We ran HISS on nickel at the gold position (Ni_Au) in Y₂Rh₃Au (R3̄m) (1 out of 4) and found that its density of states within about 0.4 eV of the Fermi level is 0.588 states/eV per atom.
We ran r²SCAN on RhPtCu2 (Cm) and found that its density of states within about 0.4 eV of the Fermi level is 0.934 states/eV per atom.
We ran r²SCAN on Sc₄CdGa₁₁ (Ama2) (dopants far apart) and found that its density of states within about 0.4 eV of the Fermi level is 0.322 states/eV per atom and its interaction energy of the pair (negative for attraction) is 0.040 eV.
We ran HSE06 on the neutral oxygen interstitial (Oᵢ) in Ga₆N₂PAs₃ (P1) (supercell size: 24 atoms) and found that its density of states within about 0.4 eV of the Fermi level is 0.029 states/eV per atom.
When a neutral nickel-on-rhodium antisite defect (Ni_Rh) in Rh₄Ni (I4/m) (supercell size: 30 atoms) is calculated with r²SCAN, the density of states within about 0.4 eV of the Fermi level is 1.511 states/eV per atom.
We ran OFR2 on a neutral H interstitial in PtPdNi4 (F-43m) (24-atom cell) and found that its density of states within about 0.4 eV of the Fermi level is 1.547 states/eV per atom, its spin polarisation near the Fermi level is -52.17 %, its net spin moment of the cell is 11.4 μB and its largest spin moment on one atom is 0.668 μB.
When WV₃Se₈ (Cm) is calculated with rev-vdW-DF2, the density of states within about 0.4 eV of the Fermi level is 0.545 states/eV per atom, the spin polarisation near the Fermi level is -0.53 % and the largest spin moment on one atom is 0.770 μB.
We ran TASK on strontium at the barium position (Sr_Ba) (16-fold site) in Ba₅Al₆ (P6̄m2) (1 out of 15) and found that its density of states within about 0.4 eV of the Fermi level is 0.587 states/eV per atom.
We ran r²SCAN+SOC on a neutral lanthanum vacancy defect (Vac_La) in La₂Au₃GaAl₄ (P4̄m2) (supercell size: 30 atoms) and found that its density of states within about 0.4 eV of the Fermi level is 0.436 states/eV per atom.
When a neutral titanium vacancy defect (Vac_Ti) (14-fold site) in ScTi₄Rh₅ (P4/mmm) (supercell size: 40 atoms) is calculated with optB88-vdW, the density of states within about 0.4 eV of the Fermi level is 1.013 states/eV per atom.
When gallium at the platinum position (Ga_Pt) (site 2 of 5) in NbPt₁₂Zn₃ (P4/mmm) (1 out of 24) is calculated with PBEsol, the density of states within about 0.4 eV of the Fermi level is 0.597 states/eV per atom.
We ran r²SCAN on a neutral Cu vacancy in YPt2Cu (P4/mmm) (32-atom cell) and found that its density of states within about 0.4 eV of the Fermi level is 0.193 states/eV per atom.